Calculations on spinel Al2CdS4 with the study of doping limits (r2SCAN, against HSE06's band edges) yield a CBM energy minus n-type Fermi-level pinning energy of 0.54 eV and a p-type Fermi level limit above E_v of 1.31 eV.

Calculations on the (100) surface of antiperovskite InLa3C with DFT-r2SCAN (remark: on the La2C side of (100), nearest to La) yield a r2SCAN energy of H2 fragments coadsorbed on neighboring sites of -0.92 eV.

Calculations on TaSrSbO6 [P312, trigonal] with DFT-PBE yield a D_calc of 5.98 g/cm^3, a signed distance to the hull of all other phases (positive above) of 42 meV per atom and a cohesive energy per atom of 5.87 eV atom⁻¹.

With r2SCAN+rVV10, we obtain for PdCs2Br4 [P42/mnm, tetragonal] a formation energy of -1.4 eV atom⁻¹.